Formula; Space group; Method; Remark; Bulk over shear modulus; Longitudinal sound speed [km/s]; Transverse sound speed [km/s]; Mean sound speed [km/s]; Debye temperature [K]; Minimum lattice thermal conductivity [W/(m K)]
Mg3Pt4Zn; I4/mmm, no. 139; r²SCAN; metallic, and in good metals electrons carry most of the heat; 2.26; 4.35; 2.30; 2.57; 309; 0.82
MgRh4Zn3; R-3m, no. 166; r²SCAN; metallic, and in good metals electrons carry most of the heat; 2.26; 5.38; 2.84; 3.17; 396; 1.1